DFT results

compound, symmetry, system, method, remark, electron band mass [m_e], expt.
K2HgSe2, C2/m, -, hybrid DFT (HSE06), -, 0.38, -
CdSiP2, I-42d, -2.4% uniaxial strain along [110], DFT (PBEsol), -, 0.33, -
Ag1 F6 K1 Zn2, P4/mmm, -, SG4, -, 0.50, -
Cs2 In1 Sb1, P2_1/m, -, hybrid DFT (HSE06), doubtful, 0.61, -
CO2-III, Cmce, -, HISS, -, 0.71, -
Ag1 Mo2 O8 Sc1, P-3m1, -, hybrid DFT (HSE06), doubtful, 1.32, -
As1 Au2 Ba4 P1, P2/m, -, DFT (r2SCAN), doubtful, 0.31, -
K2 O7 Pb1 Ta2, I4/mmm, -, r²SCAN+rVV10, -, 0.48, -
Ag3 N1 O3 Se1, R3c, -, DFT (PBEsol), -, 0.53, -
H2 Li1 Na1 S2, Pm, -, DFT (PBEsol), -, 0.48, -
ZrFe2Ge, Fm-3m, -, TASK, doubtful, 1.00, -
C4S6, P21/c, at 3 GPa, r²SCAN+D3(BJ), -, 0.99, -
6H-SiC, P6_3mc, +3.6% shear strain between [11-20] and [1-100], TM, -, 0.46, "unstrained SiC (6H, P63mc): electron mass = 0.69 m_e"
C3 Y4, I-43d, at 1.5 GPa, DFT (r2SCAN), -, 0.21, -
higher manganese silicide Mn4Si7, -, +0.8% uniaxial strain along [001], HISS, -, 1.22, -
Ag2 S3 Se1 Si1 Sr1, P1, -, HSE12, -, 0.26, -
ScPS4, P-1, -, rev-vdW-DF2, -, 0.91, -
Cu4 F3 H1, Pm-3m, -, DFT (r2SCAN), -, 0.53, -
F1 O4 Rb1 S1, P-1, -, DFT (PBEsol), doubtful, 6.56, -
C4 O2 S4, P2_1/c, -, rVV10, -, 2.91, -
Cd2HgZnS4, Pm, +3% biaxial strain in the (001) plane, DFT-LDA, -, 0.09, -
AlZn2SbO6, R3, -, DFT (r2SCAN), -, 0.28, -
Cs2 O4 P1 Tl1, Imm2, -, WC, -, 0.90, -
C26H10F2N4S2, P-1, at 4 GPa, DFT-LDA, -, 0.82, -
Ba1 Bi2 O4, Fd-3m, -, DFT (r2SCAN), -, 0.42, -
Ag1 Au1 Cs2 P2 Rb2, C2, +3.6% shear strain between [010] and [100], DFT (r2SCAN), doubtful, 0.47, -
La2 O7 Zr2, Fd-3m, -, r²SCAN+SOC, -, 1.09, -
rocksaline MgWN2, -, -, mBJ, -, 0.49, -
B3 Ga4 N7, R3m, -, DFT (PBEsol), -, 0.43, -
cadmium dolomite (MgCdC2O6), -, "-4.5% uniaxial strain along [11-20], other dimensions held", DFT (PBEsol), -, 0.93, -
B2 MgO, -, at 8 GPa, DFT (r2SCAN), -, 0.33, -
C12H12N2Te2, P-1, at 3 GPa, HSE06+D3, -, 0.82, -